When TlCuScF$_{6}$ [No. 5] is calculated with r2SCAN+U, the 6s orbital population per Tl atom (occupied states) is 1.9, the mean energy of the filled thallium 6s states measured from the valence band edge is -1.35 eV, the 6p orbital population per Tl atom (occupied states) is 0.3, the mean energy of the filled thallium 6p states measured from the valence band edge is -3.07 eV, the 3d orbital population per Cu atom (occupied states) is 9.1 and the mean energy of the filled copper 3d states measured from the valence band edge is -3.01 eV.
We ran DFT-r2SCAN on Sr$_{2}$Zn$_{5}$In [No. 63] and found that its 3d orbital population per Zn atom (occupied states) is 10, its occupied Zn 3d band center relative to the Fermi level is -7.34 eV, its 5s orbital population per In atom (occupied states) is 1.7, its occupied In 5s band center relative to the Fermi level is -5.43 eV, its 5p orbital population per In atom (occupied states) is 3.3 and its occupied In 5p band center relative to the Fermi level is -1.58 eV.
When Ba$_{5}$Al$_{5}$Pb [No. 187] is calculated with DFT-r2SCAN, the 5p orbital population per Ba atom (occupied states) is 6.0, the occupied Ba 5p band center relative to the Fermi level is -14.08 eV, the 3p orbital population per Al atom (occupied states) is 2.6, the occupied Al 3p band center relative to the Fermi level is -2.14 eV, the 6s orbital population per Pb atom (occupied states) is 1.8 and the occupied Pb 6s band center relative to the Fermi level is -7.68 eV.
When Na$_{2}$InSbCl$_{6}$ [No. 146] is calculated with r2SCAN+rVV10, the 5s orbital population per In atom (occupied states) is 1.9, the mean energy of the filled indium 5s states measured from the valence band edge is -1.94 eV, the 5p orbital population per In atom (occupied states) is 0.8, the 5s orbital population per Sb atom (occupied states) is 1.9, the mean energy of the filled antimony 5s states measured from the valence band edge is -7.69 eV and the 5p orbital population per Sb atom (occupied states) is 1.9.
We ran DFT-r2SCAN on Y3Ir4Ge13 [Pm-3n] and found that its 4p orbital population per Ge atom (occupied states) is 2.6 and its occupied Ge 4p band center relative to the Fermi level is -3.77 eV.
When Cu(SO$_{4}$)$_{2}$ [No. 12] is calculated with r2SCAN+rVV10, the 3d orbital population per Cu atom (occupied states) is 9.0, the mean energy of the filled copper 3d states measured from the valence band edge is -3.50 eV, the 3p orbital population per S atom (occupied states) is 1.2, the mean energy of the filled sulfur 3p states measured from the valence band edge is -6.20 eV, the 2p orbital population per O atom (occupied states) is 4.7 and the mean energy of the filled oxygen 2p states measured from the valence band edge is -3.21 eV.
When C$_{10}$H$_{7}$N$_{3}$O [No. 2] is calculated with r2SCAN+rVV10, the 2p orbital population per C atom (occupied states) is 2.6, the mean energy of the filled carbon 2p states measured from the valence band edge is -5.46 eV, the 1s orbital population per H atom (occupied states) is 0.6, the mean energy of the filled hydrogen 1s states measured from the valence band edge is -6.80 eV, the 2p orbital population per O atom (occupied states) is 3.9 and the mean energy of the filled oxygen 2p states measured from the valence band edge is -6.20 eV.
When La2Au3Ga4Sn [P-4m2] is calculated with DFT-r2SCAN, the 5p orbital population per Sn atom (occupied states) is 2.6 and the occupied Sn 5p band center relative to the Fermi level is -3.91 eV.
We ran r2SCAN+rVV10 on C$_{2}$H$_{6}$N$_{8}$O$_{5}$ [No. 2] and found that its 2p orbital population per N atom (occupied states) is 2.8 and its mean energy of the filled nitrogen 2p states measured from the valence band edge is -5.40 eV.
When Sn5Sb4Se [I4/mmm] is calculated with r2SCAN+rVV10, the 5s orbital population per Sn atom (occupied states) is 1.6, the occupied Sn 5s band center relative to the Fermi level is -6.82 eV, the 5p orbital population per Sn atom (occupied states) is 2.2, the 5s orbital population per Sb atom (occupied states) is 1.6, the occupied Sb 5s band center relative to the Fermi level is -9.24 eV and the 5p orbital population per Sb atom (occupied states) is 3.3.
When Ba$_{2}$RhPtGa$_{6}$ [No. 166] is calculated with DFT-r2SCAN, the 4s orbital population per Ga atom (occupied states) is 1.2, the occupied Ga 4s band center relative to the Fermi level is -6.52 eV, the 4p orbital population per Ga atom (occupied states) is 2.3 and the occupied Ga 4p band center relative to the Fermi level is -3.16 eV.
When NbFeNiRu [Pmmm] is calculated with DFT-r2SCAN, the 4d orbital population per Nb atom (occupied states) is 4.3, the occupied Nb 4d band center relative to the Fermi level is -3.10 eV, the 3d orbital population per Fe atom (occupied states) is 6.6, the occupied Fe 3d band center relative to the Fermi level is -2.77 eV, the 3d orbital population per Ni atom (occupied states) is 8.8 and the occupied Ni 3d band center relative to the Fermi level is -2.05 eV.
We ran DFT-r2SCAN on Sr$_{2}$Ir$_{2}$InSn$_{3}$ [No. 8] and found that its 5s orbital population per Sn atom (occupied states) is 1.5, its occupied Sn 5s band center relative to the Fermi level is -7.57 eV, its 5p orbital population per Sn atom (occupied states) is 2.9 and its occupied Sn 5p band center relative to the Fermi level is -3.01 eV.
When La$_{2}$Ni$_{3}$RuP$_{4}$ [No. 115] is calculated with DFT-r2SCAN, the 5d orbital population per La atom (occupied states) is 2.4, the 4f orbital population per La atom (occupied states) is 0.2, the occupied La 4f band center relative to the Fermi level is -2.31 eV, the 3d orbital population per Ni atom (occupied states) is 8.8, the occupied Ni 3d band center relative to the Fermi level is -2.58 eV and the 4d orbital population per Ru atom (occupied states) is 7.4.
When Y2Pt3In5 [Cmc21] is calculated with DFT-r2SCAN, the 4d orbital population per Y atom (occupied states) is 2.0, the occupied Y 4d band center relative to the Fermi level is -2.54 eV, the 5d orbital population per Pt atom (occupied states) is 9.0, the occupied Pt 5d band center relative to the Fermi level is -3.43 eV, the 5s orbital population per In atom (occupied states) is 1.1 and the occupied In 5s band center relative to the Fermi level is -5.98 eV.
We ran r2SCAN+rVV10 on Cs$_{2}$Cd$_{3}$I$_{8}$ [No. 8] and found that its 5p orbital population per Cs atom (occupied states) is 6.0, its mean energy of the filled cesium 5p states measured from the valence band edge is -7.19 eV, its 4d orbital population per Cd atom (occupied states) is 10, its mean energy of the filled cadmium 4d states measured from the valence band edge is -7.72 eV, its 5p orbital population per I atom (occupied states) is 5.6 and its mean energy of the filled iodine 5p states measured from the valence band edge is -1.18 eV.
When LaNiIrGe$_{2}$ [No. 119] is calculated with DFT-r2SCAN, the 5d orbital population per Ir atom (occupied states) is 8.1, the occupied Ir 5d band center relative to the Fermi level is -3.25 eV, the 4s orbital population per Ge atom (occupied states) is 1.4, the occupied Ge 4s band center relative to the Fermi level is -9.43 eV, the 4p orbital population per Ge atom (occupied states) is 2.9 and the occupied Ge 4p band center relative to the Fermi level is -3.72 eV.
We ran DFT-r2SCAN on LaPt$_{2}$Zn$_{9}$ [No. 141] and found that its 5d orbital population per La atom (occupied states) is 3.0, its occupied La 5d band center relative to the Fermi level is -2.33 eV, its 4f orbital population per La atom (occupied states) is 0.2, its occupied La 4f band center relative to the Fermi level is -1.49 eV, its 5d orbital population per Pt atom (occupied states) is 9.3 and its occupied Pt 5d band center relative to the Fermi level is -3.51 eV.
When RbHg(HF$_{2}$)F$_{4}$ [No. 2] is calculated with DFT-r2SCAN, the 4p orbital population per Rb atom (occupied states) is 6.0, the mean energy of the filled rubidium 4p states measured from the valence band edge is -6.55 eV, the 5d orbital population per Hg atom (occupied states) is 9.1, the mean energy of the filled mercury 5d states measured from the valence band edge is -6.14 eV, the 1s orbital population per H atom (occupied states) is 0.3 and the mean energy of the filled hydrogen 1s states measured from the valence band edge is -4.86 eV.
When Cr$_{4}$O$_{2}$SeS [No. 6] is calculated with DFT-r2SCAN, the 3d orbital population per Cr atom (occupied states) is 4.6, the mean energy of the filled chromium 3d states measured from the valence band edge is -1.92 eV, the 2p orbital population per O atom (occupied states) is 5.1, the mean energy of the filled oxygen 2p states measured from the valence band edge is -5.45 eV, the 4p orbital population per Se atom (occupied states) is 4.8 and the mean energy of the filled selenium 4p states measured from the valence band edge is -4.12 eV.
We ran DFT-r2SCAN on Ag$_{4}$PoSe [No. 38] and found that its 4d orbital population per Ag atom (occupied states) is 9.9, its occupied Ag 4d band center relative to the Fermi level is -4.31 eV, its 6p orbital population per Po atom (occupied states) is 4.7, its occupied Po 6p band center relative to the Fermi level is -2.80 eV, its 4p orbital population per Se atom (occupied states) is 4.9 and its occupied Se 4p band center relative to the Fermi level is -3.45 eV.
When Ti$_{2}$Fe$_{3}$Sb$_{2}$ [No. 160] is calculated with DFT-r2SCAN, the 3d orbital population per Ti atom (occupied states) is 3.0, the occupied Ti 3d band center relative to the Fermi level is -1.96 eV, the 3d orbital population per Fe atom (occupied states) is 7.1, the occupied Fe 3d band center relative to the Fermi level is -1.81 eV, the 5s orbital population per Sb atom (occupied states) is 1.5 and the occupied Sb 5s band center relative to the Fermi level is -10.84 eV.
When MgPt$_{3}$O$_{8}$ [No. 166] is calculated with r2SCAN+rVV10, the 5d orbital population per Pt atom (occupied states) is 7.4, the occupied Pt 5d band center relative to the Fermi level is -4.17 eV, the 2p orbital population per O atom (occupied states) is 4.8 and the occupied O 2p band center relative to the Fermi level is -3.55 eV.
When Mn$_{2}$Ni$_{3}$As [No. 166] is calculated with DFT-r2SCAN, the 3d orbital population per Mn atom (occupied states) is 5.6, the occupied Mn 3d band center relative to the Fermi level is -3.00 eV, the 3d orbital population per Ni atom (occupied states) is 8.9, the occupied Ni 3d band center relative to the Fermi level is -2.22 eV, the 4s orbital population per As atom (occupied states) is 1.6 and the occupied As 4s band center relative to the Fermi level is -12.84 eV.
We ran DFT-r2SCAN on CuNi$_{2}$SeS$_{2}$ [No. 36] and found that its 3p orbital population per S atom (occupied states) is 4.8 and its occupied S 3p band center relative to the Fermi level is -4.12 eV.
When Nb$_{5}$CrRu$_{4}$ [No. 123] is calculated with DFT-r2SCAN, the 4d orbital population per Nb atom (occupied states) is 4.1, the occupied Nb 4d band center relative to the Fermi level is -3.12 eV, the 3d orbital population per Cr atom (occupied states) is 5.2, the occupied Cr 3d band center relative to the Fermi level is -1.81 eV, the 4d orbital population per Ru atom (occupied states) is 7.2 and the occupied Ru 4d band center relative to the Fermi level is -3.33 eV.
When PbCuScSe$_{3}$ [No. 63] is calculated with DFT-r2SCAN, the 4p orbital population per Se atom (occupied states) is 4.8 and the mean energy of the filled selenium 4p states measured from the valence band edge is -3.02 eV.
We ran DFT-r2SCAN on TiV$_{3}$Zn$_{2}$C$_{2}$ [No. 156] and found that its 2p orbital population per C atom (occupied states) is 3.3 and its occupied C 2p band center relative to the Fermi level is -4.27 eV.
We ran DFT-r2SCAN on SrPt$_{2}$GaSi [No. 129] and found that its 5d orbital population per Pt atom (occupied states) is 9.0, its occupied Pt 5d band center relative to the Fermi level is -3.89 eV, its 4s orbital population per Ga atom (occupied states) is 1.4, its occupied Ga 4s band center relative to the Fermi level is -6.70 eV, its 4p orbital population per Ga atom (occupied states) is 2.3 and its occupied Ga 4p band center relative to the Fermi level is -3.27 eV.
We ran r2SCAN+rVV10 on Tl2CeGeSe4 [P2/m] and found that its 6s orbital population per Tl atom (occupied states) is 1.9, its mean energy of the filled thallium 6s states measured from the valence band edge is -4.61 eV, its 6p orbital population per Tl atom (occupied states) is 1.0, its 5d orbital population per Ce atom (occupied states) is 2.1, its 4f orbital population per Ce atom (occupied states) is 1.0 and its mean energy of the filled cerium 4f states measured from the valence band edge is -1.14 eV.
When Rh$_{4}$PtZn$_{5}$ [No. 123] is calculated with DFT-r2SCAN, the 4d orbital population per Rh atom (occupied states) is 8.7, the occupied Rh 4d band center relative to the Fermi level is -1.94 eV, the 5d orbital population per Pt atom (occupied states) is 9.3, the occupied Pt 5d band center relative to the Fermi level is -3.28 eV, the 3d orbital population per Zn atom (occupied states) is 10 and the occupied Zn 3d band center relative to the Fermi level is -6.80 eV.
When TlLuGeTe$_{3}$ [No. 11] is calculated with r2SCAN+rVV10, the 6s orbital population per Tl atom (occupied states) is 1.9, the mean energy of the filled thallium 6s states measured from the valence band edge is -5.00 eV, the 6p orbital population per Tl atom (occupied states) is 1.0, the 5d orbital population per Lu atom (occupied states) is 2.0, the 4f orbital population per Lu atom (occupied states) is 14 and the mean energy of the filled lutetium 4f states measured from the valence band edge is -5.11 eV.